First-principles data

- heavily carbon-doped InAs (F-43m, 1.1×10²¹ dopant atoms/cm³ on 6.25% of the arsenic sites), periodic array of neutral dopants, at the undoped r2SCAN+rVV10 lattice, no spin-orbit coupling: r2SCAN (remark: the same calculation in HSE06 missed its lab check) optical band gap widening of the undoped host with the same number of holes in the rigid-band model 0.555 eV, optical effective mass m*_opt (undoped host, rigid bands, same hole concentration) 0.499 m_0, bare plasma energy for the same number of holes in the rigid bands of the undoped host 1.75 eV